Calculated properties

1. a-InGaZnO (In:Ga:Zn = 3:2:1), O atom (bonded to 3 In and 1 Zn at 1.95 to 2.54 Å), sample 3, generated by quenching, no defect introduced: HSE06 on r²SCAN geometries (remark: such values missed their lab check; a learned potential made the glass) ¹⁷O quadrupolar coupling constant C_Q 1.85 MHz
2. amorphous In-Zn-O with In:Zn = 2:1, O atom (bonded to 3 In and 1 Zn at 1.96 to 2.21 Å), sample 4, generated by quenching, no defect introduced: HSE06 on r²SCAN geometries (remark: such values missed their lab check; a learned potential made the glass) ¹⁷O quadrupolar coupling constant C_Q 1.76 MHz
3. a-InGaZnO (In:Ga:Zn = 2:1:2), O atom (bonded to 2 In and 1 Zn; 3.93 Å from the defect) at interstitial H (charge +1; as a hydroxyl; nearest metals In at 2.6 Å, In at 2.7 Å, Ga at 2.7 Å, In at 2.8 Å and In at 3.0 Å): HSE06 on r²SCAN geometries (remark: such values missed their lab check; a learned potential made the glass) ¹⁷O quadrupolar coupling constant C_Q 5.38 MHz
4. amorphous In-Ga-O with In:Ga = 1:5, O atom (bonded to 3 Ga; to 1 In and 2 Ga without the defect; 2.57 Å from the defect) at interstitial H (charge -1; as a hydroxyl; nearest metals Ga at 2.3 Å, Ga at 2.5 Å, Ga at 2.6 Å, Ga at 2.7 Å and Ga at 2.7 Å): r²SCAN (remark: such values missed their lab check; a learned potential made the glass; metals trap two of the electrons, and in HSE06 such forms are almost never as stable as charge +1; includes a lasting rearrangement of the glass) ¹⁷O quadrupolar coupling constant C_Q -4.40 MHz, asymmetry parameter η of the electric field gradient tensor 0.79